According to SevenNet-l3i5 (machine-learned potential), YMo4Cu3O12 [Im-3] has a volume per atom of 11.5 Å^3/atom.
At the DFT-PBEsol level, Hf₄Ru₅Zn [P4/mmm] (at a pressure of 10 GPa) shows a volume per atom of 15.2 Å^3/atom.
At the mBEEF level, CaLaSn₄ [F4̄3m] shows a volume per atom of 28.3 Å^3/atom.
At the DFT (r2SCAN) level, Hg6S4SeTe [P3m1] (-3% uniaxial strain along [11-20]) shows a volume per atom of 28.0 Å^3/atom.
According to PET-OMAD-S (machine-learned potential), Ca₄Zn₂N₂BiSb [I4/mmm] has a volume per atom of 19.6 Å^3/atom.
At the DFT (r2SCAN) level, PtRu [R3̄m] shows a volume per atom of 14.4 Å^3/atom.
At the rMS-RPBEl level, TiRh₂Al₅ [P2/m] shows a volume per atom of 14.9 Å^3/atom.
According to DFT (r2SCAN), Ti₄CoCu₈Al₃ [P4/mmm] ((001) in-plane biaxial strain of +0.8%) (remark: doubtful) has a volume per atom of 13.4 Å^3/atom.
According to DFT (r2SCAN), ordered Ta₀.₈Nb₀.₂W [P4/mmm] has a volume per atom of 16.8 Å^3/atom.
According to DFT (r2SCAN), Sc5Pt4Li [P4/mmm] has a volume per atom of 18.3 Å^3/atom.
According to DFT (r2SCAN), ordered TiSi₀.₅Ge₀.₅ [C2/m] ((100) in-plane biaxial strain of +0.5%) has a volume per atom of 15.3 Å^3/atom.
At the DFT-PBEsol level, YZnAl [P63/mmc] (-3.6% biaxial strain in the (0001) plane) shows a volume per atom of 19.3 Å^3/atom.
According to PET-OMat-S (machine-learned potential), pyrite-type SiN₂ (uniaxial strain ε = -2.4% along [001]) has a volume per atom of 7.4 Å^3/atom.
At the DFT (r2SCAN) level, CaZrP₂O₈ [C2/m] shows a volume per atom of 13.2 Å^3/atom.
At the hybrid DFT (HSE06) level, Ta₃VCrN₅ [R3m] shows a volume per atom of 10.1 Å^3/atom.
At the DFT-PBEsol level, cubic magnesium germanide shows a volume per atom of 21.4 Å^3/atom.